r2SCAN+rVV10 gives the reaction O-H* + O-Al(OMe)2* → (O)2Al(OMe)* + MeOH (later ligand exchange; following O-H* + Al(OMe)3 → O-Al(OMe)2* + MeOH; the grafted Al is bonded to one O and one OH of the surface) on amorphous SiO2 with 4.1 OH per nm² (1.45 nm² cell) (remark: one patch of a glass that a learned potential made) a zero-point correction to the activation barrier of -0.14 eV and a zero-point correction to the reaction energy (to the separated products) of -0.05 eV.

r2SCAN+rVV10 predicts that the ligand transfer F* + Hacac → acac* + HF, which hands acac to a top Ga atom (originally bonded to 3 N and 3 F) on GaN(0001) with 0.75 ML F (relative to top-layer Ga) (1.40 nm² surface cell) (remark: other bonds change too; the polar slab has an unscreened field) has a zero-point correction to the activation barrier (from the adsorbed state) of -0.05 eV, a zero-point correction to the transition-state energy (relative to the separated reactants) of -0.05 eV and a zero-point correction to the reaction energy (from the separated reactants to the separated products) of -0.11 eV.

r2SCAN+rVV10 predicts that the reaction Si-H* + Cu(acac)2 → Si-Cu(acac)* + Hacac (ligand exchange on a hydrogen-ended surface) on Si(100)-(2×1), with one H on each dimer atom (1.18 nm² cell) (remark: crowded by its periodic images) has a zero-point correction to the activation barrier (from the adsorbed state) of -0.08 eV and a zero-point correction to the transition-state energy (relative to the separated reactants) of -0.09 eV.

r2SCAN+rVV10 predicts that the reaction Ga(CH3)2* + H* → GaCH3* + CH4(g) (elimination from an adsorbed fragment; the group's CH3 leaves with the other site's H) at the two atoms of one dimer (Ge-Ga(CH3)2 and Ge-H) on otherwise hydrogen-terminated Ge(001) 2x1 surface (2.56 nm² surface cell) has a zero-point correction to the activation barrier of -0.04 eV and a zero-point correction to the reaction energy (to the separated products) of 0.05 eV.